DFT results

Within r2SCAN+rVV10, the reaction N-H* + SiH3(NSi2H6) → N-SiH3* + disilazane on amorphous Si3N4 with 4.3 NH2 and 4.3 NH per nm² (1.16 nm² cell) (remark: this method missed its lab check on barriers; its edge-sharing tetrahedra may be unusually reactive; one patch of a glass that a learned potential made; the slab has a lower form) is found to have a reaction barrier from the adsorbed state of 1.01 eV and a transition-state energy referenced to the reactants at infinite separation of 0.32 eV.
gaseous HfCl3(SMe) (name: trichloro(methanethiolato)hafnium) was studied in ωB97X-D3(BJ), where its shortest center-to-ligand Hf-Cl distance equals 2.317 Å, its longest Hf–Cl distance from the central atom to a ligand equals 2.333 Å, its distance between Hf and S equals 2.372 Å, its angle Cl-Hf-Cl equals 110 °, its smallest Cl–Hf–S bond angle equals 107 ° and its largest angle subtended at Hf by Cl and S equals 110 °.
the gas-phase ion-pair formation e⁻ + AlMe2(OCH2CF3) → AlMe(OCH2CF3)⁺ (rearranged) + CH3⁻ + e⁻ was studied in B2GP-PLYP-D3(BJ)//ωB97X-D3(BJ) (remark: not checked against measurements), where its thermodynamic energy threshold E_thr at 0 K equals 9.59 eV.
the bond scission of adsorbed CH3NH that gives CH2NH* and H* on molybdenum (111) was studied in harmonic transition-state theory on RPBE//rev-vdW-DF2, where its log10(k_1/s⁻¹), forward step, T = 200 °C equals 5.6, its log10(k_1/s⁻¹), forward step, T = 300 °C equals 6.8, its log10(k_1/s⁻¹), forward step, T = 400 °C equals 7.7 and its log₁₀(k_−1/s⁻¹), reverse step, per site with θ = 1 for each reacting adsorbate, T = 300 °C equals 5.4.
Within RPBE//r2SCAN+rVV10, the reaction aniline → C6H6N* + H* (by C-H scission) on bare NiAl(110) (0.92 nm² cell) (remark: r2SCAN+rVV10 missed its lab check on barriers) is found to have a reaction barrier from the adsorbed state of 1.35 eV and a transition-state energy referenced to the reactants at infinite separation of 1.34 eV.
the Sn-adatom defect on free-standing monolayer SnSe in the puckered phase was studied in r2SCAN+rVV10, where its thermodynamically stable charge state with the Fermi level at mid-gap equals 0.00 e.
Within r2SCAN+rVV10, orthorhombic Pca2₁ ZrO2 (biaxially strained (-2%) (101) film, monodomain state, direction 1 the long axis and direction 3 the polar axis, with P measured from fluorite) (remark: not checked against measurements) is found to have a piezoelectric tensor component e33 of -2.02 C/m2, a piezoelectric tensor component e31 of -1.48 C/m2, a piezoelectric tensor component e32 of -2.36 C/m2, a piezoelectric tensor component e15 of -0.24 C/m2 and a piezoelectric tensor component e24 of 0.70 C/m2.
the aqueous half-reaction [MoOF5]⁻ + e⁻ ⇌ [MoOF5]²⁻ was studied in PBE0-D3(BJ)/SMD//B3LYP-D4 with 12 explicit outer waters (remark: the method's mean absolute error on like measurements is 0.19 V), where its standard electrode potential vs SHE equals 1.01 V.
Within LDA on r2SCAN+rVV10 geometries, an MFM capacitor at V = 0 (film: Pca21 Hf0.5Zr0.5O2 (001), both electrodes: TiN (111) with Ti termination) (film: 8 cation layers of ordered alloy, electrodes: rock-salt TiN strained to film, model: abrupt and single-domain, P reference: cubic fluorite, top interface: 1/2 F added per outermost cation, P direction: toward top) (remark: not checked against measurements; sensitive to spin) is found to have an out-of-plane electric field E_z inside the film (negative if antiparallel to P) of -0.9 MV/cm.
Within ωB97M-V//ωB97X-D3(BJ), the gas-phase ligand exchange RuCl2(CO)3 + BH3 → RuHCl(CO)3 + BH2Cl (remark: not checked against measurements) is found to have an enthalpy of reaction at 298 K of -89.5 kJ/mol, a ΔG_rxn (100 °C, 1 bar) of -96.9 kJ/mol, a ΔG_rxn (200 °C, 1 bar) of -98.9 kJ/mol, a ΔG_rxn (300 °C, 1 bar) of -100.9 kJ/mol and a ΔG_rxn (400 °C, 1 bar) of -102.8 kJ/mol.
The ligand transfer F* + Si(CH3)3(NMe2) → NMe2* + SiF(CH3)3, which hands NMe2 to a top Al atom (originally bonded to 3 O and 3 F) on surface-fluorinated α-Al2O3(0001), 15.3 F nm⁻² (surface unit cell of 1.37 nm²) was studied in HSE06-D3(BJ)//r2SCAN+rVV10 (remark: not checked against measurements; a surface atom is also pulled from its site; the product has a lower form), where its energy of reaction between the separated reactants and the separated products equals 2.34 eV and its reaction energy of the product desorption step equals 0.88 eV.
the gas-phase protolysis Ru(EtCp)2 + HCOOH → Ru(EtCp)(HCOO) + EtCpH (EtCpH: 1-ethylcyclopentadiene) was studied in PBE0-D3(BJ)//ωB97X-D3(BJ) (remark: the same calculation in ωB97M-V missed its lab check on transition metals' reaction enthalpies), where its enthalpy of reaction at 298 K equals 201.1 kJ/mol.
Within ωB97M-V//ωB97X-D3(BJ), the gas-phase dissociative electron attachment e⁻ + TiH2Cl2 → TiH2Cl⁻ + Cl (remark: not checked against measurements; unsure, as CCSD(T) disagrees) is found to have a thermodynamic energy threshold E_thr at 0 K of 2.61 eV.
Within ωB97M-V//ωB97X-D3(BJ), gaseous In(vinyl)2 (name: divinylindium) is found to have an In 5p component of the MO hosting the attached electron after geometry relaxation of the anion of 36 %, an In 5s component of the MO hosting the attached electron after geometry relaxation of the anion of 34 %, a C 2p component of the MO hosting the attached electron after geometry relaxation of the anion of 15 %, a H 1s component of the MO hosting the attached electron after geometry relaxation of the anion of 5 %, a C 2s component of the MO hosting the attached electron after geometry relaxation of the anion of 5 % and a proportion of the added electron's orbital lying outside the occupied shells of the free atoms at the optimized anion geometry of 4 %.
aqueous Si-O scission with F⁻ as the etching species (Si(OH)3-OSiH3 cluster for SiO2) (plus 2 explicit H2O, etchant conc. 1 M, proceeding associatively) was studied in ωB97M-V/C-PCM//B3LYP-D4 (remark: this method missed its lab check), where its Gibbs free energy of activation ΔG‡ at 25 °C for the greatest climb from the reactants or any previously reached minimum equals 49.3 kJ/mol and its lg(k/s⁻¹) per bond from Eyring theory at 25 °C and c(etchant) = 1 mol/L equals 4.2.
The initial uptake of HfCl4 after the inhibitor bis(dimethylamino)dimethylsilane (100 Pa; a layer with a one-molecule gap in each cell wherever it stays) on bare Mo(110) versus amorphous SiO2 with 4.1 OH per nm² (precursor at 10 Pa) was studied in transition-state theory on rev-vdW-DF2//r2SCAN+rVV10 (no better than guessing on published processes) (remark: this method missed its lab check on sticking probabilities; first steps on ideal surfaces, not a film's selectivity; one patch of a glass that a learned potential made; the slab has a lower form; this approach missed its lab check on selectivity; uptake on Mo(110) may be too high; uptake on SiO2 may be too high), where its log10 of the relative uptake rate on Mo(110) versus SiO2 at 150 °C equals 2.3 and its log10 of the relative uptake rate on Mo(110) versus SiO2 at 250 °C equals 2.8.
Within r2SCAN+rVV10, the reaction O-H* + SiH3(NiPr2) → O-SiH3* + HNiPr2 (first ligand exchange) on Ge(100)-2×1 covered by OH and H (one each per dimer), same-side OH arrangement along the dimer row (surface cell area 1.28 nm²) is found to have a Si-O bond length of the newly formed bond in the product of 1.64 Å.
the aqueous reaction with reactants SiF(SiH3)3 and H2O and products SiF(OH)(SiH3)2 and SiH4 (1 molar in pure water, molecules treated as undissociated, explicit solvent omitted) was studied in DLPNO-CCSD(T)/CBS//B3LYP-D4 plus ωB97M-V/SMD solvation (remark: checked against only a few measurements), where its ΔG_rxn at 25 °C equals -95.5 kJ/mol.
Within rev-vdW-DF2, atomic O adsorbed on Si-terminated TaSi2(10-12) (remark: the surface itself rearranges) is found to have a q_ads (Bader) of -1.42 e, an adsorbate-induced work function change, one adsorbate per 1.53 nm² of -0.03 eV and a highest harmonic wavenumber of the adsorbate of 519 cm-1.
the reaction TiBr4* + Si* → TiBr3* + SiBr* on Si/Ti-terminated C54-TiSi2(131) (axes a < b < c) was studied in harmonic transition-state theory on r2SCAN+rVV10//rev-vdW-DF2 (remark: the same calculation in rev-vdW-DF2 missed its lab check on barriers), where its log₁₀(k_1/s⁻¹), forward step, per site with θ = 1 for each adsorbed reactant, T = 200 °C equals 1.1, its log₁₀(k_1/s⁻¹), forward step, per site with θ = 1 for each adsorbed reactant, T = 300 °C equals 3.2, its log₁₀(k_1/s⁻¹), forward step, per site with θ = 1 for each adsorbed reactant, T = 400 °C equals 4.6 and its log₁₀(k_−1/s⁻¹), reverse step, per site with θ = 1 for each reacting adsorbate, T = 300 °C equals 8.4.
Within optB88-vdW//rev-vdW-DF2, the reaction CNH* → CN* + H* on Al/Rh-terminated RhAl(110) (remark: not checked against measurements) is found to have an energy of reaction with all species adsorbed separately of -0.10 eV.
A15 Mo3Sn [Pm-3n] (r²SCAN geometry) was studied in PBEsol + Boltzmann transport with a constant relaxation time (remark: the same calculation in r2SCAN missed its lab check on Hall coefficients for a constant mean free path; the mean Hall coefficient's sign depends on the scattering that is assumed), where its weak-field ordinary Hall coefficient at 295 K equals 0.636 ×10⁻¹⁰ m³/C.
Within RPBE, hafnium(IV) oxide [P2_1/c] (shear along [00-1] on (110) with the remaining stresses relaxed, baddeleyite cell with a < b < c and β = 100°) is found to have a Cauchy shear stress at 1.4% shear strain of 1.04 GPa, a Cauchy shear stress at 3.5% shear strain of 2.54 GPa, a Cauchy shear stress at 5.2% shear strain of 3.70 GPa, a Cauchy shear stress at 6.1% shear strain of 4.18 GPa, a Cauchy shear stress at 7% shear strain of 4.60 GPa and a Cauchy shear stress at 7.9% shear strain of 4.83 GPa.
Within rev-vdW-DF2//r2SCAN+rVV10, the etch step (*Ge)(*Si)SiCl2 + Cl2(g) → (*Si)SiCl3 + *GeCl (Cl2 breaking the Si-Ge back bond; once the site has reacted with 1 Cl2) on (100)-(2×1) Si0.5Ge0.5 with one Cl on each dimer atom (surface unit cell of 1.22 nm²) (remark: not checked against measurements; includes the strain of a crowded layer; one random arrangement of the alloy) is found to have a reactant adsorption energy before reaction (negative means binding) of -0.18 eV and an energy change from the separated reactants to the product of -1.65 eV.